2×1-reconstructed Si(100) with both atoms of each dimer terminated by one H apiece, reaction Si-H* + Ru(C6H6)(chd) → Si-Ru(chd)(C6H6·H)* (Ru(C6H6)(chd) = (benzene)(1,3-cyclohexadiene)ruthenium), lateral cell area: 1.18 nm²
functional: r2SCAN+rVV10
remark: an unconfirmed saddle
TS imaginary frequency (lower bound): 498 cm^-1

amorphous SiO2 with 4.1 OH per nm², reaction O-H* + SiH3(NSi2H6) → O-SiH3* + disilazane, 1.45 nm² cell
functional: r2SCAN+rVV10
remark: one patch of a glass that a learned potential made; the slab has a lower form
TS imaginary frequency (lower bound): 187 cm^-1
zero-point correction to the TS energy referenced to the separated reactants: -0.01 eV